HCHO* dissociation to HCO* + H* on CO/Rh(111) with 9.9 CO species/nm² (1.01 nm² of surface per periodic cell) was studied in optB88-vdW//rev-vdW-DF2 (remark: the same calculation in rev-vdW-DF2 missed its lab check on clean surfaces' barriers; the barrier may be too high, as the path starts above the reactants' lowest state; any barrier to entering the layer is left out), where its energy of the transition state relative to the gas-phase reactant equals -0.17 eV. NiCl2 adsorbed on the Cl-precovered (6.9 nm⁻²), Ni/Si-terminated NiSi(111) surface (1.16 nm² of surface per periodic cell) was studied in RPBE//rev-vdW-DF2 (remark: the same calculation in rev-vdW-DF2 missed its lab check on clean surfaces; the layer rearranges into a higher form than its reference, and a lower one may exist; it may split as it lands), where its change in adsorption energy from the clean surface (positive if weaker) equals 2.16 eV. Within HSE06 on r2SCAN+rVV10 geometries, Y/V co-doped orthorhombic Pbcn HfO2 with 9.38% Y and 9.38% V on the cation sites (zero external stress, random alloy modelled by one Hf26Y3V3O64 SQS) (remark: not checked against measurements) is found to have a calculated band gap (counting any defect levels) of 3.65 eV. Within harmonic transition-state theory on optB88-vdW//rev-vdW-DF2, the surface reaction Al(CH3)2Cl* + NiCl2* ⟶ Al(CH3)2Cl2* + NiCl* on the Al-terminated Ni2Al3(10-11) slab (remark: the same calculation in rev-vdW-DF2 missed its lab check on barriers; a lower path, on which other bonds change too, may exist) is found to have a log10 of the forward rate constant in s⁻¹ (200 °C, per site at unit coverages) of 3.7, a log10 of the forward rate constant in s⁻¹ (300 °C, per site at unit coverages) of 5.3, a log10 of the forward rate constant in s⁻¹ (400 °C, per site at unit coverages) of 6.4 and a log10 of the backward rate constant in s⁻¹ (300 °C, per site at unit coverages) of 4.8. interstitial H in amorphous In2O3 (in cells of 150 atoms) (sample-averaged value) was studied in DD-PBE0 + transition-state theory with r2SCAN prefactors (remark: a learned potential made the glass; the activation energy is too high, to judge by measurements on In-Ga-Zn oxides), where its log10 of the defect's diffusivity in cm²/s (charge +1, at 100 °C) equals -18.5, its log10 of the defect's diffusivity in cm²/s (charge +1, at 200 °C) equals -14.9, its log10 of the defect's diffusivity in cm²/s (charge +1, at 300 °C) equals -12.5 and its log10 of the defect's diffusivity in cm²/s (charge +1, at 400 °C) equals -10.9. Within ωB97X-D3(BJ), the gas-phase protolysis In(CH3)2I + HI → In(CH3)I2 + CH4 is found to have a reaction entropy at 298 K and 1 bar of -15.3 J/(mol K) and a zero-point contribution to the reaction enthalpy of 11.9 kJ/mol. The Sb_P defect in InAlP2 [P-4m2, no. 115] was studied in DD-RSH-CAM (remark: not converged with the cell's size), where its transition level above valence band (+1/0) equals 0.12 eV and its transition level below conduction band (+1/0) equals 2.26 eV. Within binary-encounter-Bethe (BEB) theory on G0W0 levels//ωB97X-D3(BJ), gaseous MoOCl2 (name: dichlorooxomolybdenum) (remark: not checked against measurements) is found to have a total electron-impact ionization cross section at 70 eV of 12.8 Å², a total electron-impact ionization cross section at 100 eV of 12.5 Å², a total electron-impact ionization cross section at 200 eV of 9.97 Å², a total electron-impact ionization cross section at 500 eV of 5.90 Å² and a total electron-impact ionization cross section at 1000 eV of 3.58 Å².